DFT results

According to transition-state theory on HSE06-D3(BJ)//r²SCAN+rVV10 (no better than guessing on published processes), the initial uptake of SiH3(NSi2H6) with no inhibitor on Si(100)-(2×1), with one H on each dimer atom versus amorphous Si3N4 with 4.3 NH2 and 4.3 NH per nm² (precursor at 10 Pa) (remark: r2SCAN+rVV10 missed its lab check on sticking probabilities; first steps on ideal surfaces, not a film's selectivity; one patch of a glass that a learned potential made; the slab has a lower form; this approach missed its lab check on selectivity; uptake on Si3N4 may be too low) has a log10 of the uptake rate on H-terminated Si normalized to that on Si3N4 at 150 °C of -10.5, a log10 of the uptake rate on H-terminated Si normalized to that on Si3N4 at 250 °C of -8.4 and a log10 of the uptake rate on H-terminated Si normalized to that on Si3N4 at 350 °C of -7.0.